DFT results

[DFT-r2SCAN] In3B2SbAs4 [Imm2]: lattice constant a = 3.890 Å, lattice constant b = 3.973 Å, lattice constant c = 29.85 Å, density = 5.669 g/cm³, mean distance to the nearest neighbour = 2.388 Å, shortest distance from In to its first shell of neighbours = 2.574 Å
[DFT-r2SCAN] Zn2Co2ZrHf [Amm2, orthorhombic]: lattice constant a = 5.058 Å, lattice constant b = 3.997 Å, lattice constant c = 8.882 Å, density = 9.586 g/cm³, mean distance to the nearest neighbour = 2.559 Å, shortest distance from Zr to its first shell of neighbours = 2.642 Å
[DFT-PBEsol] K2GeF6 [P-3m1, trigonal]: lattice constant a = 5.629 Å, lattice constant c = 4.645 Å, density = 3.450 g/cm³, mean distance to the nearest neighbour = 2.046 Å, shortest distance from F to its first shell of neighbours = 1.820 Å, longest distance from F to its first shell of neighbours = 1.820 Å; vs experiment: a = 5.62, c = 4.65 Å (X-ray diffraction), density 3.32 g/cm³
[DFT-PBEsol] FeScC2 [Amm2, orthorhombic]: lattice constant a = 3.190 Å, lattice constant b = 4.460 Å, lattice constant c = 5.776 Å, density = 5.045 g/cm³, mean distance to the nearest neighbour = 1.774 Å
[DFT-PBEsol] Eu2O2S [P-3m1, trigonal]: lattice constant a = 3.843 Å, lattice constant c = 6.639 Å, density = 7.195 g/cm³, mean distance to the nearest neighbour = 2.415 Å; vs experiment: a = 3.87, c = 6.68 Å (hexagonal), density 7.04 g/cm³ (hexagonal)
[DFT-r2SCAN] Sn3Bi2Se3Te3 [C2/m], +2% biaxial strain in the (010) plane: lattice constant a = 14.12 Å, lattice constant b = 6.070 Å, lattice constant c = 8.809 Å, density = 6.505 g/cm³, mean distance to the nearest neighbour = 2.989 Å, shortest distance from Sn to its first shell of neighbours = 2.886 Å
[DFT-r2SCAN] ScPt2Ga7 [I4/mmm], -1.2% biaxial strain in the (110) plane: lattice constant a = 4.214 Å, lattice constant c = 19.31 Å, density = 8.947 g/cm³, mean distance to the nearest neighbour = 2.596 Å, shortest distance from Pt to its first shell of neighbours = 2.504 Å, longest distance from Pt to its first shell of neighbours = 2.603 Å
[DFT-r2SCAN] In4GaAs3Sb2 [Imm2], +1.5% biaxial strain in the (010) plane: lattice constant a = 4.033 Å, lattice constant b = 5.795 Å, lattice constant c = 21.29 Å, density = 6.656 g/cm³, mean distance to the nearest neighbour = 2.813 Å, shortest distance from As to its first shell of neighbours = 2.664 Å
[DFT-r2SCAN] WVZr [Imma, orthorhombic], +1.2% uniaxial strain parallel to [001]: lattice constant a = 5.260 Å, lattice constant b = 5.299 Å, lattice constant c = 7.548 Å, density = 10.29 g/cm³, mean distance to the nearest neighbour = 2.790 Å, shortest distance from V to its first shell of neighbours = 2.649 Å
[DFT-r2SCAN] Ge2Si11C [Imm2]: lattice constant a = 3.754 Å, lattice constant b = 3.759 Å, lattice constant c = 37.35 Å, density = 2.938 g/cm³, mean distance to the nearest neighbour = 2.287 Å, shortest distance from Ge to its first shell of neighbours = 2.354 Å
[DFT-r2SCAN] Mo2Ti2WC5 [R3m, rhombohedral], (0001) biaxial strain, ε = -3.6%: lattice constant a = 2.955 Å, lattice constant c = 39.10 Å, density = 8.956 g/cm³, mean distance to the nearest neighbour = 2.139 Å, shortest distance from W to its first shell of neighbours = 2.134 Å, longest distance from W to its first shell of neighbours = 2.164 Å
[DFT-r2SCAN] MoTa7 [I4/mmm, tetragonal]: lattice constant a = 4.648 Å, lattice constant c = 13.14 Å, density = 15.94 g/cm³, mean distance to the nearest neighbour = 2.830 Å, shortest distance from Ta to its first shell of neighbours = 2.824 Å, longest distance from Ta to its first shell of neighbours = 3.360 Å